r2SCAN gives RuYH$_{3}$ (Cmcm) a magnetic moment per atom of 0.00 μ_B/atom.
r2SCAN+rVV10 gives Ti$_{3}$O$_{5}$ (C2/m) a magnetic moment per atom of 0.09 μ_B/atom.
r2SCAN+rVV10 gives Zr2RhIrBi2 (P-4m2) a magnetic moment per atom of 0.00 μ_B/atom.
r2SCAN+rVV10 gives PbSrCs$_{2}$F$_{6}$ (I4/m) a magnetic moment per atom of 0.00 μ_B/atom.
r2SCAN gives Al$_{2}$ZnLi$_{2}$ (R$\bar{3}$m) a magnetic moment per atom of 0.00 μ_B/atom.
PBEsol gives BaRu2Sb2 (I4/mmm) a magnetic moment per atom of 0.00 μ_B/atom.
r2SCAN gives RuWTa$_{2}$ (Fm$\bar{3}$m) a magnetic moment per atom of 0.00 μ_B/atom.
r2SCAN gives Ti$_{4}$CaCN$_{4}$ (R$\bar{3}$m) a magnetic moment per atom of 0.00 μ_B/atom.
r2SCAN gives NaMgCO$_{3}$F (P$\bar{6}$) a magnetic moment per atom of 0.00 μ_B/atom.
HSE06 gives AuKSe (Cmcm) a magnetic moment per atom of 0.00 μ_B/atom.
r2SCAN+rVV10 gives Li$_{14}$P$_{2}$O$_{3}$N$_{6}$ (P$\bar{3}$) a magnetic moment per atom of 0.00 μ_B/atom.
r2SCAN gives ScYS$_{2}$ (P$\bar{6}$m2) a magnetic moment per atom of 0.00 μ_B/atom.
r2SCAN gives MgNaBO$_{3}$ (P2$_{1}$3) a magnetic moment per atom of 0.00 μ_B/atom.
r2SCAN predicts that CuPd$_{2}$LiH (P3m1) has a magnetic moment per atom of 0.00 μ_B/atom.
r2SCAN gives ScNbNi2P16 (P312) a magnetic moment per atom of 0.00 μ_B/atom.
r2SCAN+rVV10 predicts that Cs2SbAs2 (C2/m) has a magnetic moment per atom of 0.00 μ_B/atom.